Simulation summary

Q: What does DFT-r2SCAN give for Ag at the Σ5 (210)[001] symmetric tilt grain boundary in fcc Cu (substituting on the most open Cu site, one solute atom per 0.86 nm²) (remark: this method missed its lab check)?
A: The segregation energy from a substitutional site in bulk Cu (negative if bound) is -0.59 eV.